Calculated properties

compound	symmetry	method	density [g/cm³]	energy above competing phases [meV/atom]	cohesive energy [eV/atom]	states at Fermi level [per eV per atom]
tetragonal CaCu2P2	I4/mmm, #139	r²SCAN+rVV10	4.95	11	4.18	0.25